First-principles data

Compound  Symmetry  Theory  Remark  Energy relative to the P6222 phase [meV per atom]
α-cristobalite SiO2  -  DFT-LDA  doubtful: it includes the strain energy of another functional's geometry  -0.87
Ge2 Zr1  No. 139  RPA@r²SCAN  -  199.6